Computed values

crystal & symmetry & method & E$_{f}$ [eV atom⁻¹] \\
\hline
WAlS$_{4}$ & No. 14 & PBEsol & -0.64 \\
Sr$_{4}$MgS$_{5}$ & No. 139 & SOGGA11 & -1.73 \\
Ti$_{2}$ZrMoC$_{4}$ & No. 47 & BEEF-vdW & -0.64 \\
Ba$_{2}$HfS$_{4}$ & No. 139 & PBEsol & -1.99 \\